Calculated properties

InAl2As3 in Imm2, No. 44 by rMGGAC (remark: doubtful: the run may have ended in a false, metastable or unconverged electronic or spin state) => computed band gap 2.08 eV
SrCu2O3 in Cmmm, No. 65, at 5 GPa by SevenNet-l3i5 (machine-learned potential) => volume 12.8 Å³ per atom
ordered Mg0.4Cd0.6Se in R-3m, No. 166, +3.6% shear strain between [1-100] and [11-20] by r²SCAN => lowest optical phonon at the zone centre (negative if imaginary) 38.14 cm⁻¹
Sr2Ir2AlSi in P4mm, No. 99, -4.5% biaxial strain in the (001) plane by r²SCAN => volume 24.1 Å³ per atom